scalar-relativistic r2SCAN predicts that a two-atom system of uncharged Ar and Rb in free space (state: lowest found, energy reference: free atoms) (remark: not checked against measurements) has a pair interaction energy at an interatomic distance of 1.1 Å of 96.48 eV, a pair interaction energy at an interatomic distance of 1.2 Å of 68.86 eV, a pair interaction energy at an interatomic distance of 1.3 Å of 50.14 eV, a pair interaction energy at an interatomic distance of 1.4 Å of 37.02 eV, a pair interaction energy at an interatomic distance of 1.5 Å of 27.17 eV and a pair interaction energy at an interatomic distance of 1.6 Å of 19.96 eV.
scalar-relativistic PBE0 predicts that a two-atom system of uncharged Li and Na in free space (state: lowest found, energy reference: free atoms) (remark: not checked against measurements) has a pair interaction energy at an interatomic distance of 0.05 Å of 6910.1 eV, a pair interaction energy at an interatomic distance of 0.07 Å of 4445.1 eV, a pair interaction energy at an interatomic distance of 0.1 Å of 2684.7 eV, a pair interaction energy at an interatomic distance of 0.125 Å of 1902.1 eV, a pair interaction energy at an interatomic distance of 0.15 Å of 1403.5 eV and a pair interaction energy at an interatomic distance of 0.2 Å of 829.9 eV.
scalar-relativistic r2SCAN gives an isolated pair of neutral Kr and In atoms (lowest electronic state found, relative to the separate atoms) (remark: not checked against measurements) a pair interaction energy at an interatomic distance of 3.5 Å of -0.016 eV.
scalar-relativistic r2SCAN predicts that a two-atom system of uncharged F and Lu in free space (state: lowest found, energy reference: free atoms) (remark: not checked against measurements) has a pair interaction energy at an interatomic distance of 1.1 Å of 30.53 eV, a pair interaction energy at an interatomic distance of 1.2 Å of 16.07 eV, a pair interaction energy at an interatomic distance of 1.3 Å of 6.710 eV, a pair interaction energy at an interatomic distance of 1.4 Å of 0.678 eV, a pair interaction energy at an interatomic distance of 1.5 Å of -3.095 eV and a pair interaction energy at an interatomic distance of 1.6 Å of -5.341 eV.
scalar-relativistic MP2 gives an isolated pair of neutral N and Zn atoms (lowest electronic state found, relative to the separate atoms) (remark: not checked against measurements) a pair interaction energy at an interatomic distance of 1.8 Å of 0.255 eV and a pair interaction energy at an interatomic distance of 2 Å of 0.090 eV.
scalar-relativistic ωB97M-V predicts that a two-atom system of uncharged S and Ge in free space (state: lowest found, energy reference: free atoms) (remark: not checked against measurements) has a pair interaction energy at an interatomic distance of 1.1 Å of 50.10 eV, a pair interaction energy at an interatomic distance of 1.2 Å of 30.87 eV, a pair interaction energy at an interatomic distance of 1.3 Å of 17.60 eV, a pair interaction energy at an interatomic distance of 1.4 Å of 8.584 eV, a pair interaction energy at an interatomic distance of 1.5 Å of 2.619 eV and a pair interaction energy at an interatomic distance of 1.6 Å of -1.200 eV.
scalar-relativistic PBE0 gives a two-atom system of uncharged F and W in free space (state: lowest found, energy reference: free atoms) (remark: not checked against measurements; lacks spin-orbit coupling, which matters here) a pair interaction energy at an interatomic distance of 1.4 Å of 1.890 eV, a pair interaction energy at an interatomic distance of 1.5 Å of -1.513 eV and a pair interaction energy at an interatomic distance of 1.6 Å of -3.383 eV.
scalar-relativistic MP2 predicts that a two-atom system of uncharged Co and Cd in free space (state: lowest found, energy reference: free atoms) (remark: not checked against measurements) has a pair interaction energy at an interatomic distance of 0.8 Å of 357.0 eV, a pair interaction energy at an interatomic distance of 0.9 Å of 225.6 eV, a pair interaction energy at an interatomic distance of 1 Å of 145.6 eV, a pair interaction energy at an interatomic distance of 1.1 Å of 94.58 eV, a pair interaction energy at an interatomic distance of 1.2 Å of 61.51 eV and a pair interaction energy at an interatomic distance of 1.5 Å of 17.43 eV.